The (11-20) surface of BaSrAg2Zn2 [P-3m1] (9.2 Å film) was studied in HSE06, where its work function φ equals 2.93 eV.